First-principles data

PBEsol predicts that corundum-type Lu₂S₃ has an E_form of -2.04 eV atom⁻¹.
LDA predicts that B_{C} (next to 4 Ti and 2 W) in WTi₅C₆ (space group P1̄) (1 of 18 replaced) has a ΔE_sub of 0.44 eV.
WC predicts that WNb (space group Cmmm) (remark: doubtful: it includes the strain energy of another functional's geometry) has an E_form of -0.05 eV atom⁻¹.
PBEsol predicts that neutral Liᵢ in ferroelectric LiTaO₃ (40-site supercell) has a maximum host-atom displacement Δr_max of 0.468 Å.